solution-phase oxidation of the Ge-Ge linkage of Ge(GeH3)2(OH)-GeH3 (a molecular cluster representing germanium) by H2O2 together with HF in water, 3 more explicit waters, c(etchant) = 1 mol/L, etchant preassembled, oxidation in multiple steps / ωB97M-V/C-PCM//B3LYP-D4 (remark: this method missed its lab check; ωB97M-V's barriers for Ge and SiGe are far above those from measured etch rates) / Gibbs free energy barrier at 25 °C (largest rise from the reactants or any preceding minimum) 148.8 kJ/mol / log10 of the per-bond transition state theory rate in s⁻¹ at 25 °C with 1 M preformed etchant complex -13.3
Al(CH3)2Cl adsorbed on F-precovered (15.0 nm⁻²) Al-terminated Al3Ti(110), slab area 1.4 × 10⁻¹⁴ cm² per cell / rev-vdW-DF2 (remark: this method missed its lab check on clean surfaces; the surface itself rearranges; the layer rearranges into a higher form than its reference, and a lower one may exist; an adsorbate has partly split; an adsorbed state may be short-lived; the layer has a lower arrangement that the search missed; may include a further rebuilding of the surface; it binds differently on the clean surface) / E_ads − E_ads(clean surface), positive if weaker -0.01 eV